With DFT-r2SCAN, we obtain for the 13 O atoms (those within 4 Å of the defect) at an O vacancy (charge +2; the missing O was bonded to 4 In; nearest metals In at 2.0 Å, In at 2.3 Å, In at 2.3 Å, In at 2.4 Å and Ga at 3.8 Å) in amorphous In-Ga-Zn oxide (In:Ga:Zn = 2:3:1) (remark: not checked against measurements; a learned potential made the glass; includes a lasting rearrangement of the glass; without the cell's charged background, about 0.2 eV higher per unit of positive charge) an average defect-induced change in the initial-state O 1s binding energy of the same atoms of 0.15 eV.
With DFT-r2SCAN, we obtain for the 13 O atoms (those within 4 Å of the defect) at an O vacancy (charge 0; the missing O was bonded to 1 In and 2 Ga; nearest metals Ga at 1.5 Å, In at 1.6 Å, Ga at 2.6 Å, Ga at 3.3 Å and In at 3.4 Å) in amorphous In-Ga oxide (In:Ga = 1:1) (remark: not checked against measurements; a learned potential made the glass) an average defect-induced change in the initial-state O 1s binding energy of the same atoms of -0.03 eV.